{"formula": "orthorhombic VSTe", "sg": "I212121, #24", "xc": "revTPSS", "remark": "doubtful: it includes the strain energy of another functional's geometry", "heat of formation [eV atom⁻¹]": -0.22}
{"formula": "zeta phase Zn13Fe", "case": "+2.4% equibiaxial strain in (001), other strain components zero", "xc": "PBEsol", "remark": "doubtful", "E_strain [meV per atom]": 11.20}